We ran LAK on r2SCAN geometries on the metal atom (of those within 4 Å) whose 1s level changes most at interstitial H (charge +1) in amorphous In2O3 (remark: such values missed their lab check, which had only other elements; a learned potential made the glass; some sites aren't minima in HSE06; some sites include a lasting rearrangement of the glass) and found that its ¹¹⁵In C_Q magnitude (mean of 29 In sites) is 208 MHz, its ¹¹⁵In quadrupole coupling e²qQ/h (C_Q), smallest magnitude among 29 sites occupied by In is 80 MHz, its maximum magnitude of the ¹¹⁵In quadrupolar coupling constant C_Q over 29 In sites is 309 MHz, its SD (1σ) of abs(C_Q) for ¹¹⁵In over 29 In sites is 55 MHz, its ¹¹⁵In C_Q magnitude (mean of the 13 sites with 5 O neighbors) is 223 MHz and its ¹¹⁵In C_Q magnitude (mean of the 14 sites with 6 O neighbors) is 192 MHz.

When a metal with a share of the trapped electrons at an O vacancy holding one H (charge -1; with two electrons trapped on metals) in amorphous In-Zn-O with In:Zn = 2:1 is calculated with HSE06 on r2SCAN geometries (remark: such values missed their lab check, which had only other elements; a learned potential made the glass; most sites may ionize in a larger cell; some sites aren't minima in HSE06; some sites include a lasting rearrangement of the glass; most sites are probably less stable than at charge +1), the ¹¹⁵In C_Q magnitude (mean of 32 In sites) is 254 MHz, the ¹¹⁵In quadrupole coupling e²qQ/h (C_Q), smallest magnitude among 32 sites occupied by In is 118 MHz, the maximum magnitude of the ¹¹⁵In quadrupolar coupling constant C_Q over 32 In sites is 522 MHz, the SD (1σ) of abs(C_Q) for ¹¹⁵In over 32 In sites is 94 MHz, the ¹¹⁵In C_Q magnitude (mean of the 5 sites with 3 O neighbors) is 332 MHz and the ⟨abs(C_Q)⟩ of ¹¹⁵In over 8 sites bonded to 3 O and 1 H is 245 MHz.

When the nearest metal to an H on metal at an O vacancy holding two H (charge +2) in amorphous In-Ga-Zn oxide (In:Ga:Zn = 4:1:1) is calculated with HSE06 on r2SCAN geometries (remark: such values missed their lab check, which had only other elements; a learned potential made the glass; some sites aren't minima in HSE06; some sites include a lasting rearrangement of the glass), the ¹¹⁵In C_Q magnitude (mean of 6 In sites) is 189 MHz, the ¹¹⁵In quadrupole coupling e²qQ/h (C_Q), smallest magnitude among 6 sites occupied by In is 110 MHz, the maximum magnitude of the ¹¹⁵In quadrupolar coupling constant C_Q over 6 In sites is 299 MHz, the SD (1σ) of abs(C_Q) for ¹¹⁵In over 6 In sites is 91 MHz, the ⟨abs(C_Q)⟩ of ¹¹⁵In over 3 sites bonded to 4 O and 1 H is 264 MHz and the ⟨abs(C_Q)⟩ of ¹¹⁵In over 3 sites bonded to 5 O and 1 H is 113 MHz.

When a metal with a share of the trapped electrons at an O vacancy holding one H (charge -1; with two electrons trapped on metals) in amorphous In-Ga-Zn oxide (In:Ga:Zn = 3:1:1) is calculated with r2SCAN (remark: such values missed their lab check, which had only other elements; a learned potential made the glass; most sites may ionize in a larger cell; some sites include a lasting rearrangement of the glass; most sites are probably less stable than at charge +1), the ¹¹⁵In C_Q magnitude (mean of the 3 sites with 5 O neighbors) is 140 MHz.

We ran HSE06 on r2SCAN geometries on the metal atom (of those within 4 Å) whose 1s level changes most at an O vacancy (charge +2) in amorphous indium gallium zinc oxide with an atomic ratio of In:Ga:Zn = 1:1:4 (remark: such values missed their lab check, which had only other elements; a learned potential made the glass; some sites include a lasting rearrangement of the glass) and found that its ¹¹⁵In C_Q magnitude (mean of 6 In sites) is 288 MHz, its ¹¹⁵In quadrupole coupling e²qQ/h (C_Q), smallest magnitude among 6 sites occupied by In is 197 MHz, its maximum magnitude of the ¹¹⁵In quadrupolar coupling constant C_Q over 6 In sites is 350 MHz and its SD (1σ) of abs(C_Q) for ¹¹⁵In over 6 In sites is 65 MHz.

When the nearest metal to an H on metal at interstitial H (charge -1) in amorphous indium gallium zinc oxide with an atomic ratio of In:Ga:Zn = 5:1:6 is calculated with r2SCAN (remark: such values missed their lab check, which had only other elements; a learned potential made the glass; some sites include a lasting rearrangement of the glass; most sites probably have a lower form), the ¹¹⁵In C_Q magnitude (mean of 9 In sites) is 205 MHz, the ¹¹⁵In quadrupole coupling e²qQ/h (C_Q), smallest magnitude among 9 sites occupied by In is 165 MHz, the maximum magnitude of the ¹¹⁵In quadrupolar coupling constant C_Q over 9 In sites is 250 MHz and the SD (1σ) of abs(C_Q) for ¹¹⁵In over 9 In sites is 30 MHz.

We ran HSE06 on r2SCAN geometries on a metal with a share of the trapped electrons at an O vacancy holding one H (charge -1; with two electrons trapped on metals) in amorphous indium gallium zinc oxide with an atomic ratio of In:Ga:Zn = 1:1:2 (remark: such values missed their lab check, which had only other elements; a learned potential made the glass; some sites may ionize in a larger cell; some sites include a lasting rearrangement of the glass; most sites are probably less stable than at charge +1) and found that its ¹¹⁵In C_Q magnitude (mean of 23 In sites) is 314 MHz, its ¹¹⁵In quadrupole coupling e²qQ/h (C_Q), smallest magnitude among 23 sites occupied by In is 146 MHz, its maximum magnitude of the ¹¹⁵In quadrupolar coupling constant C_Q over 23 In sites is 487 MHz, its SD (1σ) of abs(C_Q) for ¹¹⁵In over 23 In sites is 102 MHz, its ¹¹⁵In C_Q magnitude (mean of the 7 sites with 3 O neighbors) is 385 MHz and its ¹¹⁵In C_Q magnitude (mean of the 12 sites with 4 O neighbors) is 313 MHz.